{"compound": "trigonal Sn₃Cs₃SiCl₁₃", "space_group": "P-3", "method": "HSEsol", "ΔHf [eV atom⁻¹]": -1.45}
{"compound": "tetragonal PbCe₂CaN", "space_group": "P4/mmm", "method": "r2SCAN meta-GGA", "maximum on-site magnetic moment [Bohr magnetons]": 0.98, "magnetization [T]": 0.23, "abs((N_↑ − N_↓)/(N_↑ + N_↓)) at EF [%]": 41}
{"compound": "tetragonal Mn₂YbSi₂", "space_group": "I4/mmm", "method": "r2SCAN meta-GGA", "average volume per atom [Å³/atom]": 16.7}
{"compound": "cubic ScLiSi", "space_group": "F-43m", "method": "r2SCAN meta-GGA", "ρ [g/cm3]": 2.15, "cohesive energy [eV atom⁻¹]": 3.87}